Relaxed structures from a DFT study of these cases:
- an O vacancy with added 2 H near the interface of SiO2 on GaN(1-100)
- an O vacancy near the interface of SiO2 on GaN(1-100)

They can include metastable forms and reference structures, such as a clean host or a free molecule. Learned potentials proposed many of the starting structures, and made any amorphous part.

A periodic cell (Ga80H6N80O69Si35, charge +4), relaxed in r2SCAN:
270
Lattice="12.7344 0 0 0 10.3688 0 -0.7418 0.9081 25.2844" pbc="T T T"
N 10.911 4.702 0.411
Ga 10.925 2.728 0.577
N 4.594 4.826 0.632
Ga 10.956 7.93 0.621
Ga 1.413 8.035 0.595
N 10.879 9.885 0.612
N 1.487 10.022 0.593
Ga 1.429 2.787 0.672
N 7.731 4.62 0.71
N 1.419 4.739 0.665
Ga 7.759 8.011 0.689
Ga 4.615 2.868 0.791
Ga 4.567 8.05 0.786
N 4.642 10.003 0.824
Ga 7.753 2.697 0.927
N 7.72 9.973 0.902
Ga 12.503 5.42 1.448
Ga 12.542 0.232 1.468
Ga 9.363 5.364 1.536
N 12.532 2.182 1.566
Ga 6.187 5.422 1.649
Ga 2.99 5.473 1.582
N 9.371 7.31 1.623
N 12.567 7.37 1.582
Ga 9.373 0.205 1.699
Ga 3.008 0.273 1.68
N 3.004 2.223 1.684
N 9.427 2.151 1.718
N 2.939 7.413 1.675
N 6.175 7.363 1.685
Ga 6.171 0.259 1.826
N 6.136 2.199 1.83
N 12.537 4.782 3.35
Ga 12.537 2.818 3.394
N 3.004 4.806 3.442
N 9.378 4.771 3.422
Ga 9.381 7.973 3.447
Ga 12.558 8.007 3.406
N 12.555 9.969 3.373
Ga 2.998 2.849 3.489
Ga 9.398 2.818 3.502
N 6.185 4.798 3.504
Ga 2.97 8.024 3.49
Ga 6.187 8 3.509
N 9.382 9.928 3.521
N 2.996 9.979 3.506
Ga 6.18 2.848 3.594
N 6.179 9.947 3.616
Ga 1.38 0.249 4.349
Ga 1.383 5.431 4.31
Ga 10.975 5.421 4.317
Ga 4.572 0.247 4.445
Ga 7.803 0.229 4.438
Ga 10.991 0.223 4.361
N 1.385 2.205 4.383
N 10.989 2.178 4.412
Ga 4.583 5.445 4.379
Ga 7.803 5.425 4.376
N 1.383 7.379 4.424
N 4.568 7.388 4.439
N 7.794 7.368 4.426
N 10.988 7.368 4.397
N 4.567 2.201 4.466
N 7.805 2.187 4.455
Ga 1.397 2.836 6.196
Ga 10.963 2.827 6.214
N 1.409 4.797 6.208
N 7.807 4.793 6.247
N 10.971 4.786 6.203
Ga 1.408 8.03 6.234
Ga 7.799 8.021 6.24
Ga 10.98 8.02 6.215
N 1.405 9.98 6.228
N 10.981 9.969 6.238
Ga 4.597 2.842 6.26
Ga 7.802 2.838 6.257
N 4.612 4.798 6.252
Ga 4.594 8.031 6.254
N 4.585 9.977 6.293
N 7.795 9.97 6.29
Ga -0.193 5.441 7.08
Ga 3.014 5.449 7.075
Ga 6.218 5.444 7.135
Ga 9.401 5.435 7.141
Ga -0.175 10.612 7.135
Ga 2.986 10.619 7.144
N -0.184 2.198 7.155
N 2.985 2.206 7.16
N 6.2 2.209 7.187
N 9.387 2.203 7.204
N -0.159 7.383 7.224
N 2.989 7.392 7.231
N 6.19 7.392 7.189
N 9.403 7.385 7.178
Ga 6.193 10.621 7.158
Ga 9.393 10.617 7.157
Ga -0.215 2.834 8.943
Ga 3.016 2.838 8.95
Ga 6.22 2.864 8.988
Ga 9.364 2.852 9.016
N -0.173 4.795 9.015
N 3.035 4.802 9.006
N 6.236 4.819 9.012
N 9.429 4.804 9.015
Ga -0.18 8.047 9.035
Ga 9.402 8.044 8.983
Ga 3.039 8.061 9.047
Ga 6.217 8.051 8.996
N -0.166 9.982 9.014
N 3.002 9.995 9.021
N 6.189 9.994 9.018
N 9.383 9.996 9.027
Ga 1.429 5.557 9.59
N 1.391 2.216 9.85
N 4.606 2.22 9.892
Ga 7.849 5.446 9.916
Ga 4.654 5.482 9.86
N 7.815 7.4 9.912
Ga 1.418 10.581 9.926
Ga 4.605 10.629 9.916
Ga 10.973 10.62 9.92
Ga 7.773 10.658 9.911
N 7.766 2.244 10.008
N 10.967 2.214 9.95
Ga 10.985 5.447 9.967
N 4.608 7.422 10.016
N 10.996 7.39 9.98
N 1.459 7.372 10.13
Ga 1.362 2.747 11.614
Ga 4.602 2.845 11.671
Ga 10.927 2.878 11.739
N 4.672 4.834 11.718
Ga 7.843 8.102 11.684
N 7.906 4.815 11.779
N 11.06 4.82 11.841
Ga 10.979 8.018 11.784
Ga 4.713 8.134 11.818
N 1.424 9.957 11.786
N 4.592 10.038 11.779
N 10.982 9.968 11.764
N 7.743 10.051 11.75
Ga 7.734 2.882 11.855
Ga 1.415 8.05 11.998
N 2.955 2.167 12.507
N -0.165 2.156 12.646
Ga 6.321 5.48 12.612
Ga 3.23 5.627 12.583
Ga 9.364 10.619 12.648
N 9.363 2.191 12.682
N 6.31 7.408 12.665
N 9.382 7.446 12.71
Ga -0.186 10.524 12.719
N 1.732 4.492 12.814
Ga 9.423 5.462 12.847
Ga 3.011 10.592 12.771
Ga 6.173 10.636 12.781
N 6.044 2.265 12.883
N -0.162 7.305 12.949
Ga -0.181 5.365 12.978
N 3.171 7.453 13.139
H 9.402 2.491 13.659
Si 2.62 3.23 13.783
Si -0.237 2.783 14.238
O 6.315 4.636 14.209
O 9.245 9.798 14.247
Si 6.424 8.004 14.329
Si 9.288 8.203 14.323
O -0.091 9.604 14.309
O 6.083 9.568 14.274
H 2.898 10.381 14.271
Si 5.651 3.207 14.38
O 12.245 4.328 14.447
O 3.982 3.595 14.518
Si 12.226 8.081 14.536
O 9.528 5.054 14.61
O 1.433 2.59 14.839
Si 3.69 7.587 14.864
O 7.882 7.64 14.948
O 11.574 1.774 15.041
O 5.219 7.113 15.021
O 10.699 7.778 15.003
H 1.714 6.683 15.624
O 5.96 2.38 15.71
O 0.301 7.304 15.744
O 3.608 8.945 15.711
H 1.417 2.49 15.832
O 2.714 6.449 15.768
Si 9.355 4.616 16.155
O 7.92 3.911 16.291
Si 11.289 2.15 16.613
O 10.472 3.512 16.598
Si 7.069 2.7 16.882
O 7.976 1.382 17.048
O 0.089 2.38 17.159
O 10.559 0.933 17.332
O 9.445 5.74 17.299
Si 3.862 9.172 17.334
Si 0.045 7.514 17.415
Si 2.786 6.354 17.611
O 0.326 9.085 17.605
O 2.701 10.241 17.681
O 1.228 6.509 17.924
O 3.665 7.64 17.894
O 5.25 9.617 18.005
Si 9.125 1.019 18.121
O 3.401 4.987 18.12
O 11.402 7.128 18.071
O 6.412 3.125 18.273
Si 10.02 6.449 18.634
Si 1.373 9.88 18.557
Si 0.403 2.361 18.79
O 8.827 9.978 18.754
O 1.644 3.326 18.996
O 8.894 7.481 19.115
O 0.753 0.842 19.18
O 9.269 2.205 19.218
O 4.176 2.763 19.426
Si 3.077 3.922 19.366
O 11.819 2.879 19.515
Si 5.77 2.539 19.64
O 1.829 8.821 19.646
Si 5.604 9.815 19.626
O 6.075 0.975 19.792
Si 8.478 8.851 19.847
O 10.403 5.566 19.94
O 6.861 8.89 20.079
Si 10.493 2.337 20.296
O 4.242 9.576 20.484
O 10.84 0.857 20.798
O 3.011 4.669 20.773
O 6.37 3.275 20.938
O 3.37 7.194 20.897
Si 2.902 8.716 20.858
O 8.134 5.249 21.155
O 5.435 5.677 21.196
O 9.392 9.074 21.173
Si 9.737 5.017 21.333
O 10.076 3.427 21.398
Si 3.855 5.818 21.537
Si 6.677 4.713 21.613
O 12.042 8.992 21.735
Si 10.687 9.905 21.733
O 2.025 9.121 22.122
O 10.328 5.694 22.708
Si 0.546 9.283 22.785
O 3.471 5.757 23.11
O 0.319 10.874 23.102
O 6.696 4.681 23.225
O 10.529 10.474 23.224
O 2.648 0.865 23.831
O 8.224 11.028 23.814
O 8.281 6.617 23.94
O 5.444 11.056 23.881
Si 9.886 6.453 24.09
O 5.625 6.828 24.121
O 0.526 8.421 24.145
Si 1.117 1.278 24.247
Si 9.757 1.045 24.252
O 10.097 2.611 24.344
Si 6.908 5.882 24.273
O 10.461 7.917 24.337
O 0.817 2.843 24.358
Si 4.037 6.607 24.363
Si 6.876 1.157 24.537
Si 4.047 1.289 24.49
O 4.088 2.885 24.534
O 3.453 8.08 24.514
H 7.062 8.711 24.469
O 6.971 2.729 24.66
H 0.712 5.985 24.982

A periodic cell (Ga80H6N80O69Si35, charge +3, net moment 1 μB), relaxed in r2SCAN:
270
Lattice="12.7344 0 0 0 10.3688 0 -0.7418 0.9081 25.2844" pbc="T T T"
N 10.89 4.711 0.428
Ga 10.902 2.736 0.597
N 4.567 4.837 0.625
Ga 1.391 8.04 0.596
N 10.85 9.894 0.643
N 1.459 10.029 0.597
Ga 1.402 2.792 0.682
N 7.709 4.624 0.72
N 1.392 4.745 0.674
Ga 10.931 7.942 0.651
Ga 7.735 8.018 0.7
Ga 4.588 2.879 0.797
Ga 4.544 8.058 0.797
N 4.617 10.011 0.832
Ga 7.727 2.704 0.944
N 7.694 9.983 0.913
Ga 12.519 0.239 1.486
Ga 12.482 5.426 1.469
N 12.509 2.188 1.58
Ga 9.338 5.369 1.555
Ga 2.965 5.478 1.59
N 9.343 7.315 1.635
N 12.548 7.377 1.592
Ga 9.344 0.214 1.719
Ga 2.981 0.279 1.687
N 2.978 2.23 1.69
N 9.401 2.16 1.734
Ga 6.158 5.428 1.656
N 2.915 7.418 1.677
N 6.152 7.369 1.691
Ga 6.143 0.267 1.836
N 6.107 2.207 1.839
Ga 12.512 2.824 3.411
N 2.972 4.809 3.446
N 9.349 4.776 3.438
N 12.509 4.786 3.363
Ga 12.534 8.008 3.419
N 12.529 9.972 3.382
Ga 9.372 2.824 3.521
Ga 2.967 2.854 3.5
N 6.149 4.802 3.509
Ga 2.94 8.024 3.497
Ga 6.155 8.001 3.518
Ga 9.352 7.974 3.462
N 9.353 9.931 3.533
N 2.965 9.981 3.509
Ga 6.147 2.853 3.606
N 6.147 9.95 3.622
Ga 1.355 5.43 4.337
Ga 10.95 5.422 4.343
Ga 7.772 0.231 4.444
Ga 10.965 0.226 4.371
Ga 1.353 0.251 4.364
N 1.358 2.206 4.396
N 10.963 2.182 4.424
Ga 4.545 5.444 4.4
Ga 7.766 5.425 4.387
N 1.356 7.38 4.427
N 4.537 7.388 4.439
N 7.762 7.368 4.429
N 10.96 7.371 4.399
Ga 4.538 0.248 4.452
N 4.535 2.202 4.475
N 7.774 2.189 4.462
Ga 1.367 2.839 6.215
Ga 10.945 2.835 6.232
N 1.374 4.794 6.218
N 10.947 4.79 6.22
Ga 1.374 8.02 6.245
Ga 7.761 8.014 6.246
Ga 10.959 8.013 6.223
N 1.372 9.976 6.232
N 10.954 9.966 6.237
Ga 4.555 2.846 6.273
Ga 7.769 2.837 6.267
N 4.56 4.798 6.264
N 7.761 4.79 6.253
Ga 4.548 8.02 6.261
N 4.548 9.971 6.293
N 7.765 9.965 6.287
Ga -0.207 5.434 7.143
Ga 2.958 5.437 7.144
Ga 6.164 5.435 7.149
Ga 9.362 5.43 7.138
Ga -0.207 10.612 7.143
Ga 6.16 10.614 7.143
Ga 9.368 10.613 7.147
N -0.211 2.196 7.178
N 2.954 2.198 7.176
N 6.164 2.202 7.19
N 9.36 2.199 7.202
N -0.195 7.383 7.221
N 2.955 7.388 7.227
N 6.151 7.382 7.182
N 9.369 7.38 7.167
Ga 2.951 10.613 7.153
Ga 2.966 2.843 8.972
Ga 9.348 2.847 9.013
Ga -0.22 2.853 8.975
Ga 6.175 2.86 8.992
N -0.201 4.806 9.026
N 2.971 4.795 9.021
N 6.171 4.808 9.03
N 9.363 4.795 9.012
Ga -0.179 8.017 9.047
Ga 6.154 8.019 8.995
Ga 9.374 8.033 8.971
N -0.208 9.968 9.011
N 2.964 9.977 9.028
N 6.165 9.971 8.993
N 9.36 9.988 9.01
Ga 2.964 8.023 9.055
N 1.37 2.186 9.896
N 4.576 2.197 9.911
Ga 4.563 5.444 9.909
Ga 7.784 5.432 9.913
Ga 10.935 5.434 9.926
Ga 1.395 5.462 9.922
N 7.773 7.381 9.88
Ga 1.361 10.598 9.894
Ga 4.589 10.611 9.857
Ga 7.75 10.646 9.868
Ga 10.946 10.629 9.905
N 7.742 2.232 9.985
N 10.942 2.217 9.964
N 4.56 7.39 10.002
N 10.953 7.384 9.967
N 1.405 7.403 10.107
Ga 1.365 2.894 11.643
Ga 7.791 8.08 11.639
Ga 4.572 2.869 11.683
N 4.602 9.955 11.739
N 7.731 10.025 11.692
Ga 7.738 2.866 11.812
Ga 10.923 2.866 11.767
N 1.381 4.826 11.787
N 4.59 4.801 11.787
N 7.812 4.806 11.814
N 10.914 4.811 11.826
Ga 4.584 8.001 11.836
Ga 10.943 8.047 11.759
N 1.362 9.925 11.804
N 10.956 9.994 11.755
Ga 1.425 7.981 12.006
Ga 2.99 10.6 12.375
N 2.939 2.157 12.508
Ga -0.222 5.456 12.629
Ga 6.202 5.471 12.584
N 6.268 7.391 12.632
Ga 9.33 10.619 12.611
N -0.156 2.204 12.672
N 9.341 2.184 12.677
N 9.325 7.47 12.672
Ga -0.229 10.551 12.736
Ga 6.185 10.571 12.704
N 6.08 2.191 12.823
Ga 9.36 5.5 12.806
Ga 2.992 5.344 12.861
N -0.251 7.357 12.905
N 3.102 7.427 13.091
H 9.381 2.46 13.66
Si 2.928 2.101 14.23
O 6.07 9.585 14.235
O 9.133 9.825 14.213
Si 0.021 2.733 14.288
O -0.178 4.416 14.333
O 6.26 4.477 14.285
Si 6.368 8.014 14.288
Si 9.213 8.23 14.28
O -0.146 9.618 14.317
Si 5.738 2.889 14.382
H 3.146 0.621 14.491
Si 12.158 8.083 14.526
O 9.508 5.11 14.594
O 4.155 2.986 14.734
Si 3.61 7.473 14.848
O 1.514 2.503 14.858
O 7.825 7.628 14.911
O 5.205 7.099 14.953
O 10.608 7.827 14.964
O 11.621 1.949 15.076
H 6.884 4.665 15.056
H 0.08 4.918 15.128
O 6.351 2.171 15.646
O 3.587 8.928 15.597
O 2.862 6.34 15.747
O 0.141 7.232 15.702
Si 9.333 4.736 16.151
O 7.811 4.13 16.265
Si 11.309 2.289 16.642
O 10.319 3.538 16.572
Si 7.223 2.737 16.902
O 8.255 1.548 17.086
Si 3.841 9.151 17.233
O -0.02 2.763 17.257
O 9.476 5.83 17.304
Si 0.083 7.479 17.347
O 10.73 1.007 17.4
Si 2.792 6.335 17.411
O 0.387 9.055 17.498
O 2.724 10.273 17.578
O 1.24 6.462 17.849
O 3.595 7.666 17.845
O 5.234 9.613 17.928
O 3.437 5.027 18.081
O 11.459 7.16 18.117
Si 9.314 1.091 18.206
O 6.472 3.144 18.236
Si 1.383 9.921 18.436
Si 10.074 6.512 18.659
Si 0.425 2.468 18.806
O 8.912 10.056 18.788
O 0.703 0.892 18.967
O 1.716 3.335 19.05
O 8.944 7.546 19.128
O 9.42 2.28 19.292
Si 3.13 3.998 19.323
O 4.23 2.831 19.388
Si 5.596 9.843 19.539
Si 5.801 2.573 19.608
O 1.821 8.938 19.609
O 6.091 1.002 19.712
O 11.964 2.932 19.759
Si 8.5 8.912 19.848
O 10.406 5.585 19.951
O 6.875 8.943 20.003
Si 10.596 2.39 20.426
O 4.252 9.629 20.432
O 3.071 4.721 20.748
Si 2.899 8.778 20.8
O 10.867 0.885 20.895
O 6.41 3.315 20.9
O 3.389 7.262 20.874
O 8.15 5.291 21.173
O 5.467 5.737 21.2
O 9.372 9.12 21.206
Si 9.75 5.06 21.359
O 10.097 3.478 21.493
Si 3.876 5.885 21.508
Si 6.688 4.748 21.607
O 12.027 8.983 21.764
Si 10.685 9.91 21.785
O 2.026 9.147 22.089
O 10.338 5.756 22.723
Si 0.559 9.289 22.778
O 3.474 5.806 23.082
O 0.308 10.878 23.099
O 6.693 4.689 23.221
O 10.52 10.455 23.286
O 2.626 0.875 23.842
O 8.206 11.042 23.829
O 5.424 11.068 23.891
O 8.268 6.624 23.958
Si 9.874 6.475 24.115
O 5.618 6.836 24.134
O 0.546 8.431 24.141
Si 9.737 1.048 24.284
Si 1.092 1.285 24.253
Si 6.894 5.883 24.281
O 10.081 2.613 24.367
O 0.787 2.849 24.366
Si 4.025 6.627 24.357
O 10.445 7.936 24.367
Si 6.854 1.168 24.55
Si 4.024 1.298 24.499
O 4.066 2.894 24.542
O 3.451 8.103 24.515
H 7.045 8.726 24.478
O 6.948 2.74 24.673
H 0.682 5.992 24.991

A periodic cell (Ga80H6N80O69Si35, charge +3, net moment 1 μB), relaxed in r2SCAN:
270
Lattice="12.7344 0 0 0 10.3688 0 -0.7418 0.9081 25.2844" pbc="T T T"
N 10.893 4.697 0.429
Ga 10.907 2.723 0.597
N 4.571 4.825 0.634
Ga 10.937 7.928 0.646
Ga 1.395 8.031 0.595
N 10.856 9.881 0.638
N 1.464 10.021 0.602
Ga 1.408 2.784 0.69
N 7.712 4.616 0.729
N 1.398 4.736 0.679
Ga 7.74 8.008 0.702
Ga 4.593 2.869 0.804
Ga 4.547 8.047 0.798
N 4.621 10 0.835
Ga 7.733 2.695 0.949
N 7.698 9.972 0.916
Ga 12.523 0.228 1.487
Ga 12.486 5.416 1.47
N 12.514 2.177 1.585
Ga 9.344 5.359 1.558
Ga 2.969 5.469 1.596
N 9.35 7.305 1.636
N 12.553 7.366 1.592
Ga 9.352 0.203 1.717
Ga 2.986 0.269 1.691
N 9.407 2.149 1.737
N 2.984 2.22 1.698
Ga 6.161 5.419 1.662
N 2.918 7.41 1.68
N 6.155 7.36 1.694
Ga 6.148 0.257 1.838
N 6.113 2.197 1.845
Ga 12.52 2.814 3.416
N 9.359 4.766 3.442
N 12.518 4.776 3.366
Ga 12.541 7.998 3.419
N 12.537 9.962 3.385
Ga 2.975 2.844 3.506
Ga 9.382 2.814 3.524
N 2.98 4.8 3.452
N 6.157 4.793 3.516
Ga 2.947 8.015 3.499
Ga 6.163 7.992 3.521
Ga 9.361 7.964 3.462
N 9.363 9.921 3.533
N 2.973 9.972 3.513
Ga 6.155 2.844 3.611
N 6.156 9.94 3.625
Ga 1.363 5.42 4.341
Ga 10.961 5.412 4.347
Ga 1.361 0.241 4.366
Ga 7.782 0.222 4.444
Ga 10.973 0.216 4.373
N 1.366 2.196 4.403
N 10.973 2.172 4.432
Ga 4.553 5.435 4.405
Ga 7.777 5.415 4.389
N 1.364 7.37 4.43
N 4.545 7.379 4.442
N 7.771 7.359 4.43
N 10.968 7.361 4.402
Ga 4.547 0.239 4.455
N 4.544 2.193 4.482
N 7.783 2.18 4.467
Ga 1.378 2.831 6.223
Ga 10.959 2.826 6.24
N 1.387 4.785 6.224
N 10.962 4.781 6.226
Ga 1.383 8.01 6.248
Ga 7.775 8.006 6.247
Ga 10.97 8.004 6.225
N 1.383 9.967 6.236
N 10.964 9.958 6.238
Ga 4.566 2.838 6.279
Ga 7.782 2.83 6.272
N 4.571 4.79 6.27
N 7.775 4.782 6.257
Ga 4.559 8.011 6.264
N 4.56 9.962 6.297
N 7.779 9.957 6.287
Ga 2.969 5.428 7.15
Ga 6.178 5.427 7.148
Ga 9.378 5.423 7.142
Ga -0.197 10.604 7.144
Ga 6.176 10.607 7.141
N -0.195 2.189 7.191
N 2.967 2.189 7.186
N 6.176 2.194 7.2
N 9.371 2.191 7.208
Ga -0.192 5.423 7.153
N -0.184 7.373 7.223
N 2.966 7.38 7.23
N 6.163 7.374 7.184
N 9.38 7.373 7.171
Ga 2.962 10.605 7.154
Ga 9.38 10.605 7.151
Ga -0.202 2.844 8.992
Ga 2.978 2.838 8.981
Ga 9.37 2.843 9.018
Ga 6.192 2.854 8.999
N -0.18 4.795 9.037
N 2.986 4.788 9.029
N 6.189 4.801 9.032
N 9.384 4.79 9.012
Ga -0.17 8.006 9.049
Ga 6.173 8.01 8.995
Ga 9.392 8.026 8.976
N -0.2 9.96 9.008
N 2.978 9.968 9.033
N 6.186 9.963 8.992
N 9.372 9.981 9.013
Ga 2.972 8.011 9.058
Ga 4.612 10.6 9.842
N 1.4 2.181 9.925
N 4.589 2.187 9.93
Ga 1.406 5.448 9.944
Ga 4.582 5.434 9.899
Ga 7.808 5.429 9.908
Ga 10.957 5.429 9.946
N 7.787 7.378 9.886
Ga 1.363 10.593 9.883
Ga 7.767 10.64 9.875
Ga 10.957 10.621 9.915
N 7.755 2.226 9.994
N 10.956 2.209 9.969
N 4.574 7.38 10.005
N 10.967 7.38 9.97
N 1.417 7.39 10.106
Ga 7.815 8.083 11.646
Ga 1.382 2.881 11.686
Ga 4.585 2.852 11.697
N 4.629 9.947 11.734
N 7.742 10.031 11.703
Ga 7.781 2.87 11.811
Ga 10.963 2.871 11.777
N 1.422 4.822 11.815
N 4.618 4.788 11.793
N 7.835 4.802 11.806
N 10.94 4.814 11.817
Ga 4.604 7.996 11.832
Ga 10.97 8.03 11.771
N 1.361 9.908 11.791
N 10.969 9.981 11.754
Ga 1.401 7.967 12.001
Ga 2.995 10.587 12.272
N 2.975 2.101 12.598
Ga 6.241 5.485 12.566
N 6.282 7.398 12.637
Ga 9.356 10.613 12.62
N -0.133 2.178 12.662
N 9.364 2.179 12.683
N 9.338 7.462 12.675
Ga -0.224 10.576 12.744
Ga 6.202 10.566 12.724
Ga -0.21 5.406 12.771
Ga 3.008 5.408 12.779
Ga 9.398 5.49 12.803
N 6.075 2.196 12.874
N -0.238 7.348 12.912
N 3.112 7.406 13.085
H 9.419 2.461 13.664
O 9.139 9.812 14.216
Si 2.916 2.104 14.326
Si -0.01 2.84 14.276
O -0.206 4.417 14.302
O 6.314 4.521 14.298
Si 6.381 8.012 14.299
Si 9.233 8.217 14.286
O -0.146 9.634 14.305
O 6.073 9.584 14.251
Si 5.775 2.964 14.383
H 3.713 4.239 14.414
Si 12.181 8.095 14.529
O 9.441 5.094 14.589
O 4.09 3.29 14.704
H 3.48 0.859 14.873
O 1.491 2.495 14.869
Si 3.612 7.468 14.854
O 7.836 7.626 14.917
O 11.629 1.944 15.036
O 5.209 7.104 14.956
O 10.629 7.81 14.962
H 6.965 4.648 15.097
O 3.563 8.926 15.587
O 6.144 2.243 15.732
O 2.883 6.308 15.734
O 0.205 7.341 15.72
Si 9.326 4.699 16.142
O 7.777 4.101 16.241
Si 11.288 2.242 16.594
O 10.27 3.476 16.558
Si 7.147 2.754 16.941
O 8.138 1.527 17.081
Si 3.806 9.142 17.235
O 10.643 0.956 17.302
O -0.061 2.663 17.279
O 9.43 5.777 17.311
Si 2.771 6.322 17.403
Si 0.066 7.487 17.354
O 0.304 9.066 17.601
O 2.671 10.246 17.573
O 3.598 7.645 17.824
O 1.236 6.483 17.86
O 5.195 9.621 17.927
O 3.418 5.008 18.066
O 11.432 7.107 18.08
Si 9.263 1.075 18.153
O 6.454 3.204 18.289
Si 1.355 9.909 18.483
Si 10.05 6.485 18.644
Si 0.399 2.444 18.825
O 8.875 10.05 18.77
O 1.685 3.336 19.032
O 0.719 0.884 19.059
O 8.926 7.535 19.102
O 9.414 2.268 19.232
Si 3.093 4.001 19.324
O 4.205 2.843 19.422
Si 5.581 9.848 19.534
Si 5.776 2.58 19.64
O 1.845 8.909 19.622
O 6.079 1.01 19.685
O 11.945 2.928 19.779
Si 8.483 8.899 19.827
O 10.378 5.576 19.951
O 6.857 8.939 19.989
Si 10.561 2.377 20.397
O 4.251 9.65 20.449
O 3.019 4.751 20.735
Si 2.908 8.786 20.825
O 10.823 0.873 20.875
O 6.396 3.28 20.949
O 3.421 7.281 20.924
O 8.121 5.286 21.177
O 5.444 5.696 21.206
O 9.361 9.096 21.185
Si 9.722 5.043 21.353
O 10.038 3.453 21.468
Si 3.858 5.875 21.521
Si 6.672 4.727 21.628
O 12.022 8.988 21.753
Si 10.667 9.899 21.767
O 2.019 9.164 22.099
O 10.32 5.726 22.722
Si 0.546 9.295 22.777
O 3.467 5.779 23.097
O 0.296 10.882 23.108
O 6.688 4.681 23.24
O 10.508 10.439 23.271
O 2.626 0.869 23.846
O 8.205 11.033 23.83
O 5.425 11.059 23.894
O 8.266 6.619 23.968
Si 9.872 6.457 24.113
O 5.614 6.829 24.141
O 0.535 8.431 24.139
Si 9.739 1.035 24.278
Si 1.093 1.281 24.257
Si 6.893 5.88 24.292
O 10.087 2.6 24.367
O 0.794 2.846 24.373
Si 4.022 6.612 24.364
O 10.451 7.916 24.364
Si 4.026 1.289 24.503
O 4.07 2.885 24.548
O 3.444 8.087 24.52
H 7.045 8.717 24.48
Si 6.856 1.158 24.553
O 6.952 2.73 24.679
H 0.689 5.979 24.995
